Computed values

Q: What does PBEsol give for a (010)-oriented surface of PtNiGe2 in No. 26 (11.9 Å film)?
A: The γ_surf is 1.91 J/m².

Q: What does r²SCAN give for the (110) surface of MgZnSe2 in P4/mmm (8.2 Å film) (remark: doubtful: it includes the strain energy of another functional's geometry)?
A: The γ_surf is 0.37 J/m².

Q: What does PBEsol give for the (100) surface of orthorhombic PtSi in Pnma (8.4 Å film)?
A: The γ_surf is 1.78 J/m².

Task: estimate the MACE-MPA-0 (machine-learned potential) result for a (010)-oriented surface of ordered Sc0.25Ga0.25Al0.5N in No. 8 (6.5 Å film).
Answer: γ_surf 1.55 J/m²

Q: What does PET-OMat-S (machine-learned potential) give for a (110)-oriented surface of RhCuAl2 in No. 123 (8.4 Å film)?
A: The γ_surf is 1.31 J/m².

Q: What does PBEsol give for a (100)-oriented surface of ordered Cd0.5Hg0.5Te in No. 31 (6.9 Å film)?
A: The γ_surf is 0.20 J/m².

Q: What does PBE give for a (010)-oriented surface of ordered Zr0.5Ti0.5Si0.5Ge0.5 in No. 11 (3.7 Å film) (remark: doubtful: it includes the strain energy of another functional's geometry)?
A: The γ_surf is 1.73 J/m².

Task: estimate the r²SCAN result for the (100) surface of Cd2ZnTe3 in Imm2 (4.5 Å film).
Answer: γ_surf 0.23 J/m²

Q: What does PET-OMat-S (machine-learned potential) give for a (10-10)-oriented surface of Ti2CN in No. 166 (3.5 Å film)?
A: The γ_surf is 2.64 J/m².

Q: What does r²SCAN give for the (100) surface of PdAu in P4/nmm (8.6 Å film) (remark: doubtful: it includes the strain energy of another functional's geometry)?
A: The γ_surf is 1.47 J/m².

Task: estimate the r²SCAN result for a (100)-oriented surface of PdNiGe2 in No. 31 (5.3 Å film).
Answer: γ_surf 1.26 J/m²

Task: estimate the PBE result for the (100) surface of YIr2Si2 in I4/mmm (10.0 Å film) (remark: doubtful: it includes the strain energy of another functional's geometry).
Answer: γ_surf 2.05 J/m²

Task: estimate the MACE-MPA-0 (machine-learned potential) result for the (001) surface of rutile-type ZrO2 in P42/mnm (4.9 Å film).
Answer: γ_surf 1.94 J/m²
Measurements on ZrO2 (monoclinic, P21/c) find a mean surface energy of 1.9 J/m² (surface enthalpy, derived from calorimetric data).

Q: What does PET-OMat-S (machine-learned potential) give for a (010)-oriented surface of ordered Hf0.4Zr0.2Ti0.4N in No. 44 (8.8 Å film)?
A: The γ_surf is 1.08 J/m².

Q: What does WC give for a (10-10)-oriented surface of hexagonal zinc telluride in No. 186 (3.8 Å film) (remark: doubtful: it includes the strain energy of another functional's geometry)?
A: The γ_surf is 0.33 J/m².
Experiment gives ZnTe (F-43m) a surface energy of 0.56 J/m² ((110) face, fracture energy, fracture experiments).

Task: estimate the MACE-MPA-0 (machine-learned potential) result for a (0001)-oriented surface of rhombohedral indium(III) oxide (7.3 Å film).
Answer: γ_surf 1.07 J/m²

Q: What does PBEsol give for a (110)-oriented surface of ScGaAlN3 in No. 107 (4.3 Å film)?
A: The γ_surf is 1.08 J/m².

Q: What does revPBE give for a (010)-oriented surface of MnP-type palladium monosilicide (6.9 Å film) (remark: doubtful: it includes the strain energy of another functional's geometry)?
A: The γ_surf is 1.32 J/m².

Q: What does revPBE+D3(BJ) give for a (110)-oriented surface of antifluorite sodium telluride (7.8 Å film) (remark: doubtful: it includes the strain energy of another functional's geometry)?
A: The γ_surf is 0.47 J/m².

Task: estimate the AM05 result for the (10-10) surface of TaN in P-62m (16.6 Å film) (remark: doubtful: it includes the strain energy of another functional's geometry).
Answer: γ_surf 3.05 J/m²

Q: What does LAK give for a (110)-oriented surface of ordered PbS0.5Se0.5 in No. 123 (12.0 Å film) (remark: doubtful: it includes the strain energy of another functional's geometry)?
A: The γ_surf is 0.17 J/m².

Q: What does SevenNet-l3i5 (machine-learned potential) give for a (010)-oriented surface of ZrTiN in No. 65 (3.8 Å film)?
A: The γ_surf is 1.75 J/m².

Task: estimate the LDA result for a (010)-oriented surface of Ga3P2As in No. 44 (5.8 Å film).
Answer: γ_surf 1.01 J/m²

Task: estimate the PBEsol result for a (110)-oriented surface of zincblende boron phosphide (16.1 Å film) (remark: doubtful: it includes the strain energy of another functional's geometry).
Answer: γ_surf 2.19 J/m²

Task: estimate the SevenNet-l3i5 (machine-learned potential) result for the (010) surface of Cd2SnO4 in Pbam (14.9 Å film).
Answer: γ_surf 0.78 J/m²

Q: What does PBE give for the (111) surface of fluorite-type PtAl2 in Fm-3m (13.6 Å film) (remark: doubtful: it includes the strain energy of another functional's geometry)?
A: The γ_surf is 1.23 J/m².

Task: estimate the EAM (force field) result for the (11-20) surface of PtAg in P-6m2 (5.6 Å film).
Answer: γ_surf 1.83 J/m²

Task: estimate the PBE result for a (010)-oriented surface of ordered NiGe0.5Si0.5 in No. 11 (6.8 Å film).
Answer: γ_surf 1.58 J/m²

Q: What does revPBE give for a (0001)-oriented surface of rhombohedral bismuth in No. 166 (11.6 Å film) (remark: doubtful: it includes the strain energy of another functional's geometry)?
A: The γ_surf is 0.05 J/m².
As measured, Bi (phase not stated) has a mean surface energy of 0.55 J/m² (523 K, approximate value).

Q: What does MS2 give for a (010)-oriented surface of Pb2Si in No. 44 (6.9 Å film) (remark: doubtful: it includes the strain energy of another functional's geometry)?
A: The γ_surf is 0.23 J/m².

Task: estimate the PBE result for a (100)-oriented surface of ordered Hf0.5Zr0.5O2 in No. 4 (10.1 Å film) (remark: doubtful: it includes the strain energy of another functional's geometry).
Answer: γ_surf 1.73 J/m²

Task: estimate the rVV10 result for the (001) surface of TiCr2Si6 in C222 (6.3 Å film) (remark: doubtful: it includes the strain energy of another functional's geometry).
Answer: γ_surf 2.08 J/m²